Computed values

Q: What does r2SCAN with spin–orbit coupling give for magnesium sulphide (MgS) (#160)?
A: The r2SCAN gap with the coupling is 4.13 eV.

Task: estimate the DFT (r2SCAN) result for BaSrW2O8 (I-4m2).
Answer: volume 18.1 Å³/atom